Computed values

[DFT-r2SCAN] ScPt5Al2 [I4/mmm, tetragonal]: color coordinate L* = 78, a* value = -2, CIELAB b* = -4, CIE 1976 a,b chroma = 4
[DFT-r2SCAN] V2Ru5Ge [Pbam]: color coordinate L* = 85, a* value = 0.00, CIELAB b* = -1, CIE 1976 a,b chroma = 1
[r2SCAN+rVV10] LaIn2Bi [P4/mmm, tetragonal]: color coordinate L* = 84, a* value = 5, CIELAB b* = 4, CIE 1976 a,b chroma = 7
[DFT-r2SCAN] HfAs2 [I4/mcm, tetragonal]: color coordinate L* = 74, a* value = 1, CIELAB b* = -3, CIE 1976 a,b chroma = 3
[DFT-r2SCAN] Mg2Ag [P-62m]: color coordinate L* = 92, a* value = -2, CIELAB b* = -2, CIE 1976 a,b chroma = 3
[DFT-r2SCAN] La2RhPt3Sn4 [P-4m2]: color coordinate L* = 76, a* value = -4, CIELAB b* = 11, CIE 1976 a,b chroma = 12
[DFT-r2SCAN] Ta4CoAs [P4/mcc]: color coordinate L* = 79, a* value = 0.00, CIELAB b* = 0.00, CIE 1976 a,b chroma = 0.00
[r2SCAN+rVV10] PtSe4 [P21/c, monoclinic]: color coordinate L* = 75, a* value = -2, CIELAB b* = 0.00, CIE 1976 a,b chroma = 2
[DFT-r2SCAN] RbZn2F6 [P-31m]: color coordinate L* = 53, a* value = -20, CIELAB b* = 39, CIE 1976 a,b chroma = 44
[DFT-r2SCAN] LaPt2Ga [Pnma, orthorhombic]: color coordinate L* = 79, a* value = -1, CIELAB b* = 4, CIE 1976 a,b chroma = 4
[DFT-r2SCAN] Ca2Pd9Bi [P4/mmm, tetragonal]: color coordinate L* = 79, a* value = -1, CIELAB b* = 0.00, CIE 1976 a,b chroma = 1
[DFT-r2SCAN] BaAcAg4 [P6/mmm]: color coordinate L* = 85, a* value = -4, CIELAB b* = 11, CIE 1976 a,b chroma = 12